Calculations on GeSi₂O₆ (space group No. 21) (at 12 GPa) with PBE+D3(BJ) (remark: doubtful) yield a hole eff. mass (directional harmonic avg.) of 2.087 mₑ.
With PBE+D3(BJ), we obtain for InGa₂Al₂As₅ (space group No. 119) (+3% biaxial strain in the (001) plane) a hole eff. mass (directional harmonic avg.) of 0.075 mₑ, a total energy per atom referenced to zero strain of 12.42 meV/atom and a mean in-plane stress (negative in compression) of 2.690 GPa.
With PW91, we obtain for cesium bromide (space group No. 225) (on the lattice of CsCl) (remark: doubtful) a hole eff. mass (directional harmonic avg.) of 1.322 mₑ.
With PBEsol, we obtain for TiSiC₂ (space group No. 186) (+3.38% shear strain between [1-100] and [0001]) a hole eff. mass (directional harmonic avg.) of 0.576 mₑ.
With PBEsol, we obtain for a 2D slab of tungsten diselenide (+1% biaxial strain in its plane) a hole eff. mass (directional harmonic avg.) of 0.431 mₑ, a total energy per atom referenced to zero strain of 2.816 meV/atom and an average in-plane stress (tensile positive) of 1.474 N/m.
Calculations on MgZn₂O₃ (space group No. 36) (-1% biaxial strain in the (010) plane) with PBE (remark: doubtful) yield a hole eff. mass (directional harmonic avg.) of 0.831 mₑ.
Calculations on InScZnO₄ (space group No. 160) (-3% uniaxial strain along [1-100]) with PBEsol yield a hole eff. mass (directional harmonic avg.) of 1.805 mₑ, a total energy per atom referenced to zero strain of 5.267 meV/atom and an applied uniaxial stress (σ > 0 for tension) of -4.059 GPa.
With PBE+D3(BJ), we obtain for Tl₂Ge₂Br₃I₃ (space group No. 8) a hole eff. mass (directional harmonic avg.) of 0.074 mₑ.
With rSCAN, we obtain for InGaAl₂N₄ (space group No. 156) a hole eff. mass (directional harmonic avg.) of 0.713 mₑ.
Calculations on Ge₅Si₉ (space group No. 5) with GFN1-xTB (tight binding) yield a hole eff. mass (directional harmonic avg.) of 0.239 mₑ.
Calculations on elpasolite (dipotassium sodium hexafluoroaluminate) (+2% biaxial strain in the (111) plane, other dimensions held) with PBEsol (remark: doubtful) yield a hole eff. mass (directional harmonic avg.) of 3.888 mₑ.
With LDA, we obtain for ZrSi₄GeN₈ (space group No. 82) (+1.6% biaxial strain in the (001) plane) (remark: doubtful) a hole eff. mass (directional harmonic avg.) of 2.247 mₑ.
With MS2, we obtain for NaLiClBr (space group No. 160) (remark: doubtful) a hole eff. mass (directional harmonic avg.) of 1.099 mₑ.
Calculations on SnSiSe₄ (space group No. 5) (-4.5% biaxial strain in the (010) plane, other dimensions held) with PBEsol (remark: doubtful) yield a hole eff. mass (directional harmonic avg.) of 0.670 mₑ.
Calculations on SnSi₄C₅ (space group No. 156) with PBE yield a hole eff. mass (directional harmonic avg.) of 0.603 mₑ, an isotropic shear modulus μ (Hill approximation) of 149.6 GPa, an aggregate Young's modulus Y (VRH) of 354.9 GPa, a stiffness matrix element C11 of 406.7 GPa and a stiffness matrix element C12 of 92.22 GPa.
Calculations on Mg₂CdZn₂O₅ (space group No. 160) with mBJ yield a hole eff. mass (directional harmonic avg.) of 1.463 mₑ.
Calculations on InGa3Al2As6 (space group P3m1) with r2SCAN+rVV10 yield a hole eff. mass (directional harmonic avg.) of 0.216 mₑ.
Calculations on Ga2Al3As5 (space group R3m) with LDA yield a hole eff. mass (directional harmonic avg.) of 0.164 mₑ.
With PBEsol, we obtain for brizziite (sodium antimonate) (remark: doubtful) a hole eff. mass (directional harmonic avg.) of 4.402 mₑ.
Calculations on aluminium phosphate (space group No. 152) (on the lattice of FePO4) with r2SCAN (remark: doubtful) yield a hole eff. mass (directional harmonic avg.) of 3.353 mₑ.
Calculations on a 2D slab of HfSn₃Se₆S₂ (+0.75% biaxial strain in its plane) with PBE yield a hole eff. mass (directional harmonic avg.) of 0.429 mₑ.
Calculations on Sn₅MgO₆ (space group No. 99) with optB88-vdW yield a hole eff. mass (directional harmonic avg.) of 1.494 mₑ.
With PBEsol, we obtain for In₂Al₃As₄Sb (space group No. 160) a hole eff. mass (directional harmonic avg.) of 0.126 mₑ.
Calculations on petedunnite (CaZnSi₂O₆) (+0.75% shear strain between [100] and [010]) with r2SCAN yield a hole eff. mass (directional harmonic avg.) of 2.412 mₑ, a total energy per atom referenced to zero strain of 0.113 meV/atom and a τ of 0.427 GPa.